compound; symmetry; system; theory; remark; lowest eigenvalue of the saddle-point elastic dipole tensor relative to the orientation-averaged ground state (positive for lattice expansion) [eV]; middle eigenvalue of ΔP = P_saddle − ⟨P_ground state⟩, with ⟨ ⟩ the average over orientations (positive for lattice expansion) [eV]; largest principal value of the saddle-point elastic dipole tensor relative to the orientationally averaged ground-state dipole tensor (positive for lattice expansion) [eV]
4H-SiC; P63mc; diffusion of interstitial Ar, path: the lowest for long-range travel within one plane, charge 0; DFT (r2SCAN); not checked against measurements; -2.6; 3.3; 10.0
wurtzite GaN; -; diffusion of interstitial Al, path: the lowest for long-range travel within one plane, charge +1; hybrid DFT (HSE06); "a rival form or path lies close; not checked against measurements"; -7.6; 0.1; 9.2
Si-I; -; diffusion of interstitial Li, path: the lowest for long-range travel, charge +1; DFT (r2SCAN); this method missed its lab check; -0.7; 2.9; 2.9
zinc-blende Si0.5Ge0.5; F-43m; diffusion of interstitial K, an ordered alloy, path: the lowest for long-range travel, charge +1; DFT-PBEsol; "a rival form or path lies close; not checked against measurements"; -10.6; 7.7; 7.7
monoclinic HfO2; P21/c; Ag migration by the interstitial mechanism, path: the lowest for long-range travel, charge +1; DFT (r2SCAN); "a rival form or path lies close; not checked against measurements"; 1.2; 10.7; 16.0
α-Al2O3; R-3c; diffusion of interstitial Ru, path: the lowest for long-range travel within one plane, charge +1; DFT (r2SCAN); "a rival form or path lies close; the supercell may bias an open shell's anisotropy; not checked against measurements"; -2.3; 6.6; 14.7